Calculated properties

## tetragonal SrTiO3 (No. 140), Hg atom occupying a Ti lattice site (Hg_Ti), charge -1, spin 1/2, about C1 symmetry, nucleus: Ti with 6 O at 1.86 to 2.03 Å, 3.95 Å from the atom with the most spin
r²SCAN on HSE06 geometries results
remark: this charge is never the stable one; some of the distortion may be the host's own
⁴⁷Ti quadrupolar coupling constant: -17.0 MHz
Voronoi spin population of the atom: 0.015 electrons

## 4H-SiC (No. 186), Ga–Ti defect pair (Ga_Si–Ti_Si), 4H polytype, charge 0, spin 1/2, on the hexagonal site of Si and the quasi-cubic site of Si, about Cs symmetry, nucleus: Ti with 4 C at 1.97 to 2.01 Å, part of the defect, 3.7 Å from the atom with the most spin
hybrid DFT (HSE06) results
remark: not checked against measurements; probably depends on the cell's size
⁴⁷Ti quadrupolar coupling constant: 15.2 MHz
η_Q: 0.54